DFT results

Q: What does derived from r2SCAN and from Eliashberg theory (on PBEsol's linear response) give for Re3Tc intermetallic in Pm-3m, No. 221?
A: The thermodynamic critical field Hc at 0 K is 179 mT.

Task: estimate the derived from r2SCAN and from Eliashberg theory (on PBEsol's linear response) result for rocksalt ThN in Fm-3m, No. 225.
Answer: thermodynamic critical field Hc at 0 K 12 mT

Q: What does derived from r2SCAN and from Eliashberg theory (on PBEsol's linear response) give for HfPtZn intermetallic in Cmcm, No. 63?
A: The thermodynamic critical field Hc at 0 K is 15 mT.